1. trigonal Mg3HgZn4Se8 (space group P3m1): PBEsol bulk elastic modulus 55 GPa